Simulation summary

Crystal, Space group, System, Method, Remark, V/N [Å³/atom]
rhombohedral CaCd2Zn2Te5 (calcium cadmium zinc telluride), "R3m, No. 160", -0.75% [0001] uniaxial strain, r2SCAN meta-GGA, -, 34
trigonal VWS3Se, "P3m1, No. 156", under biaxial strain of +0.5% in the (0001) plane, HSE06+D3(BJ), -, 17
tetragonal Sr2Co2GaGe (strontium cobalt gallium germanide), "P4mm, No. 99", -, r²SCAN-L, doubtful: it relaxed to a cell whose proportions differ from the given one's by over 8%, 24
tetragonal SrMgO2 (strontium magnesium oxide), "P4/mmm, No. 123", -, DFT (PBEsol), -, 14
rhombohedral Zn3Mg2S3Te2, "R3m, No. 160", -, PET-OMat-S (machine-learned potential), -, 25
rhombohedral ScAl2Ga2N5 (scandium aluminum gallium nitride), "R3m, No. 160", -, HSE06 hybrid DFT, -, 12
trigonal CsSrScI6 (cesium strontium scandium iodide), "P312, No. 149", -, rSCAN, -, 53
CoNiGeSi3, R3m, -0.8% uniaxial strain along [0001], HSE06 hybrid DFT, -, 13
rhombohedral YIn3GaN5 (yttrium indium gallium nitride), "R3m, No. 160", -, PET-OMAD-S (machine-learned potential), -, 15
tetragonal intermetallic Y4InZn, "P4/mmm, No. 123", -, OFR2, -, 27
rhombohedral AlGaAsSb, "R3m, No. 160", under biaxial strain of -3% in the (0001) plane, PET-OMat-S (machine-learned potential), -, 26
tetragonal SrClI, "P4/nmm, No. 129", -, DFT (PBEsol), -, 30
monoclinic ZnC4H4Se2S2, "C2, No. 5", -, DFT (PBEsol), -, 17
tetragonal intermetallic CaMgLi, "I4mm, No. 107", -, PET-OMat-S (machine-learned potential), -, 27
trigonal SrAl2C2 (strontium aluminum carbide), "P-3m1, No. 164", -, DFT-LDA, -, 14
tetragonal SiTe2, "I-42d, No. 122", +0.8% [001] uniaxial strain, PET-OMat-S (machine-learned potential), -, 36